Calculated properties

Calculations on the Mg–B complex (MgSi–BC) in 4H-silicon carbide (P63mc) (4H polytype, charge 0, spin 1/2, on the hexagonal site of Si and the quasi-cubic site of C, about C1 symmetry, nucleus: B with 3 Si at 1.93 Å and 1 Mg at 2.29 Å, part of the defect, 3.6 Å from the atom with the most spin) with r2SCAN on HSE06 geometries (remark: this charge is never the stable one) yield a nuclear quadrupole coupling constant of ¹¹B of 5.13 MHz and a Voronoi spin population of the atom of 0.019 electrons.

With HSE06 hybrid DFT, we obtain for a vanadium substitutional on B in cubic BN (boron nitride) (F-43m) (charge +1, spin 1/2, about D2d symmetry, nucleus: B with 4 N at 1.55 to 1.56 Å, 5.13 Å from the atom with the most spin, mean of 8 alike) a nuclear quadrupole coupling constant of ¹¹B of -0.08 MHz and a Voronoi spin population of the atom of 0.000 electrons.